Calculated properties

ωB97X-D3(BJ) gives gaseous SiFCl3⁺ (doublet, cation of: trichlorofluorosilane) a largest Cl-Si-F angle of 116 degrees.
r2SCAN+rVV10 gives a single H atom adsorbed on Mo(110) a distance to the nearest Mo atom (at the easiest hop's saddle) of 1.89 Å, a height above the clean surface's outermost atom (at the easiest hop's saddle) of 1.37 Å, a Bader charge (at the easiest hop's saddle) of -0.47 e and a magnitude of its Hirshfeld spin moment (at the easiest hop's saddle) of 0.00 μB.
r2SCAN+rVV10//rev-vdW-DF2 gives scission of chemisorbed RuH(PF3)4 into adsorbed Ru(PF3)4 and adsorbed H on CsCl-type RuSi(110) with Ru/Si termination (remark: this method puts whole depositions too far uphill) a reaction energy (each species adsorbed separately) of -0.69 eV.
r2SCAN+rVV10 predicts that β-phase Si3N4(0001) with 6.0 OH and 6.0 NH per square nanometre and BCl3 adsorbed on it (coverage 0.67 per nm², intact) (remark: the surface is metastable, as it has a lower form; a bond of the surface opens) has a shortest bond from adsorbate B to surface O of 1.42 Å, a shortest hydrogen bond (O-H···Cl, from the surface's H to the acceptor) of 2.15 Å and a largest change in B-Cl bond length on adsorption of 0.247 Å.
r2SCAN ΔSCF on r2SCAN+rVV10 geometries gives a C atom (bonded to 3 H and C) of intact adsorbed EtOH on hydroxylated wz-ZnO(0001) (5.6 μ-OH nm⁻²) (coverage 0.92 per nm²) (remark: the slab has an unscreened polarization field; the slab's own field lowers the top's lines by roughly 0.2 eV against the substrate's; at best metastable, as a reacted form is lower; a bond of the surface opens) a core-level C 1s binding energy (from the vacuum level of the adsorbate-free surface, calibrated to one measured line) of 288.67 eV.
LC-ωPBE-D3(BJ)/SMD//B3LYP-D4 with no outer waters gives the aqueous conversion of [Cu(OH)3(H2O)]⁻ (square planar, doublet) to [Cu(OH)3]⁻ (T-shaped, doublet) (balanced by liquid water) (remark: not checked against measurements) a standard Gibbs energy change at 25 °C of -4.7 kJ/mol.
HSE06 gives nitrogen in an interstitial position in rutile tin(IV) oxide [P4_2/mnm] (remark: a lower state may be missing; a further charge may be stable; this method missed its lab check) a highest stable charge of 3 e and a lowest stable charge of 0.00 e.
rev-vdW-DF2 predicts that one V atom on a free-standing pristine TaS2 monolayer with the trigonal prismatic 1H structure (remark: not checked against measurements) has a barrier to pass through the sheet from where it lands of 2.91 eV.
TASK predicts that substitutional Sn on an In site with added H near the amorphous HfO2/amorphous In2O3 interface (3.0 Å into the amorphous In2O3 from interface 1) (remark: one site in one model; the glass itself may hold the carrier; includes a wider rearrangement of the stack; the same calculation in HSE06 missed its lab check) has a transition level above valence band of amorphous In2O3 (+4/+2) of 0.50 eV.
r2SCAN+rVV10 gives a loss peak (mostly the symmetric Ge-H stretch of GeH3 bonded to Ge) in the infrared difference spectrum (after less before, reacting groups only, field normal to the surface, 20 cm-1 line width) of the step GeH3* → GeH* + H2(g) (at two bonded surface atoms (Ge-GeH3 and Ge-H)) on Si(110) slab with H atoms on the remaining surface sites (1.3 nm² cell) (remark: the product may have lower forms) a harmonic wavenumber of 2114 cm-1.
PBEsol gives the band of the rock of CH3 bonded to C (mixed with the C-C stretch of CH2 bonded to C and Si; wag of CH2 bonded to C and Si; the higher in wavenumber of 2 such; one mode per cell) at the reacting site after the step O-H* + Si(nPr)Cl3 → O-Si(nPr)Cl2* + HCl on amorphous SiO2 with 4.1 OH per nm² (1.5 nm² cell) (remark: such values missed their lab check in r2SCAN+rVV10; one small patch, and a learned potential made the glass; the product may have lower forms) a harmonic wavenumber of 1056 cm-1.
detailed balance with unit sticking on optB88-vdW//rev-vdW-DF2 predicts that adsorbed CH2NH on Pt(111) (remark: the same calculation in rev-vdW-DF2 missed its lab check on binding energies) has a log10 of the desorption rate constant in s⁻¹ (200 °C) of 3.5, a log10 of the desorption rate constant in s⁻¹ (300 °C) of 6.0 and a log10 of the desorption rate constant in s⁻¹ (400 °C) of 7.8.
B3LYP-D4/C-PCM gives the third transition state in the aqueous cleavage of the Si-Si bond of SiHF-Si on an edge of a ten-atom cage cut from silicon and capped with H, as on a (100) face (a cluster model of silicon) by F⁻ (3 further explicit waters, etchant at 1 mol/L, associative path; at this point: Si-O forms) a Si-Si distance (bond to the leaving group) of 5.243 Å, a magnitude of the imaginary frequency of 53 cm-1, a Si-O distance (forming bond) of 2.393 Å and an angle between the forming bond and the bond to the leaving group of 31 degrees.
transition-state theory with Eckart tunneling on ωB97M-V//ωB97X-D3(BJ) gives the gas-phase protolysis SiH2Cl2 + HCl → SiHCl3 + H2 (remark: this method missed its lab check on rates) a log10 of the reaction probability per collision (100 °C, high-pressure limit) of -25.2, a log10 of the reaction probability per collision (200 °C, high-pressure limit) of -20.6, a log10 of the reaction probability per collision (300 °C, high-pressure limit) of -17.6 and a log10 of the reaction probability per collision (400 °C, high-pressure limit) of -15.5.
r2SCAN+rVV10 predicts that CH4/hydroxylated α-Al2O3(0001), bridging OH density 15.3 nm⁻² (coverage 0.73 per nm², intact) has a net Bader charge on the adsorbate of 0.00 e and a vacuum level shift on adsorption of 0.02 eV.
r²SCAN gives B(i) migration in monoclinic gallium sesquioxide (path: the lowest for long-range travel along one line, charge +3) (remark: a rival form or path lies close; not checked against measurements) a migration barrier at a hydrostatic volume change of -1.5% of 1.227 eV, a migration barrier at a hydrostatic volume change of +1.5% of 1.201 eV, a migration barrier at -2% biaxial strain in the (001) plane of 1.416 eV, a migration barrier at +2% biaxial strain in the (001) plane of 1.002 eV, a migration barrier at -1% strain under uniaxial stress along [100] of 1.273 eV and a migration barrier at +1% strain under uniaxial stress along [100] of 1.154 eV.
rev-vdW-DF2 predicts that the reaction Ti(N(CH3)2)2Cl* → Ti(N(CH3)2)Cl* + N(CH3)2* on Al-terminated Al3Ti(110) (remark: this method missed its lab check) has an activation barrier from the adsorbed reactant of 0.87 eV.
PBEsol ΔSCF on HSE06 geometries gives a Ga atom (bonded to 3 O at 1.83 to 1.92 Å and 1 N at 1.91 Å; bonded to the added N; 0.5 Å into the amorphous InGaZn4O7 from the interface) at an O vacancy with added NH (charge 0; 1.2 Å into the amorphous InGaZn4O7 from the interface) in a stack of amorphous HfO2/amorphous InGaZn4O7 heterostructure (remark: atoms' shifts narrowly missed their lab check; one small model of the interface) a core-level Ga 2p binding-energy shift (relative to the same atom without the defect) of -0.14 eV, an initial-state part of the Ga 2p shift (relative to the same atom without the defect) of 0.00 eV and a final-state (screening) part of the Ga 2p shift (relative to the same atom without the defect) of -0.14 eV.
PBEsol on r2SCAN geometries predicts that Ir on Zr's site in amorphous Ni50Zr50 (mean over sites) (remark: not checked against measurements; a learned potential made the glass; only 1 site gave a value; sites were chosen for an easy hop of the host's atom) has a barrier to hop into a neighbouring Zr vacancy of 0.87 eV.
r2SCAN+rVV10 gives the etch step *Ga + *OH + HF(g) + H2O(g) → *Ga-F + H2O(g) + H2O(g) (HF turning OH into H2O, with H2O as the proton's relay) on (0001)-oriented GaN whose top Ga sites are 75% OH-covered and otherwise H2O-covered (1.05 nm² cell) (remark: not checked against measurements; other bonds change too; the polar slab has an unscreened field; the surface is metastable, as it has a lower form) a co-adsorption energy of both molecules before reaction (negative if bound) of -1.44 eV.
scalar-relativistic ωB97M-V gives the Na + Tl system (two neutral atoms in free space) (lowest electronic state found, relative to the separate atoms) (remark: not checked against measurements) an interaction energy (0.6 Å apart) of 757.2 eV, an interaction energy (0.7 Å apart) of 449.0 eV and an interaction energy (0.8 Å apart) of 280.4 eV.
HSE06 on r2SCAN geometries predicts that an In atom (bonded to 6 O at 2.07 to 2.54 Å) in amorphous In-Ga-Zn oxide (In:Ga:Zn = 5:1:3) (defect-free, quenched sample 4) (remark: such values missed their lab check, which had only other elements; a learned potential made the glass; the sign means little, as η is near 1) has a quadrupole coupling C_Q of ¹¹⁵In of 223 MHz.
BEEF-vdW on rescaled rev-vdW-DF2 geometries predicts that Ni substituting for one Al atom in the top layer of Al/Ir-terminated IrAl(110) (remark: the same calculation in rev-vdW-DF2 missed its lab check on pure metals) has a substitution energy (Ni taken from ferromagnetic solid Ni, Al returned to solid Al) of 2.29 eV and a segregation energy (from the like site 4.4 Å deep, negative if this site is favored) of 0.03 eV.
r2SCAN+SOC + Boltzmann transport with a constant mean free path gives YRh2Ge2 [I4/mmm] (r2SCAN structure) (remark: not checked against measurements) a transverse orbital magnetoresistance Δρ/ρ (averaged over three axes, with field times mean free path at 100 T nm) of 0.74 %, a transverse orbital magnetoresistance Δρ/ρ (averaged over three axes, with field times mean free path at 1000 T nm) of 22 %, a longitudinal orbital magnetoresistance Δρ/ρ (averaged over three axes, with field times mean free path at 100 T nm) of 0.28 % and a longitudinal orbital magnetoresistance Δρ/ρ (averaged over three axes, with field times mean free path at 1000 T nm) of 11 %.